Computed values

crystal & space group & functional & result \\
\hline
Heusler Co2FeSi & - & r2SCAN & density of states within about 0.2 eV of the Fermi energy 0.180 states/eV per atom; Fermi-surface average of vF 8.861 10⁵ m/s; Hill-averaged shear modulus GH 123.8 GPa; VRH-averaged elastic modulus E 314.1 GPa; C11 339.6 GPa; C12 169.2 GPa \\
lead magnesium zinc sulfide Pb2MgZnS4 & Pmmm & r2SCAN & density of states within about 0.2 eV of the Fermi energy 0.113 states/eV per atom \\